Zn2SnO4 (P4122) with 6.25% of the Zn sites occupied by Ga (1.5×10²¹ cm⁻³), periodic array of neutral dopants, site beside 6 O, at the undoped r2SCAN lattice, site symmetry 2, no spin-orbit coupling by LAK on r²SCAN geometries (remark: the same calculation in HSE06 missed its lab check; another form is close in energy, and other methods may prefer it) -> theoretical doping-induced change in the separation of the host-like conduction and valence band edges -0.037 eV